Calculated properties

Task: estimate the optB88-vdW//r²SCAN+rVV10 result for trimethylgallium adsorbed on a full inhibitor layer of butanethiol (bound by BuSH → C4H9S* + ½ H2; 5.9 per nm²) on bare Mo(110) (1.54 nm² cell) (remark: not checked against measurements).
Answer: molecular adsorption energy (negative if bound) -0.51 eV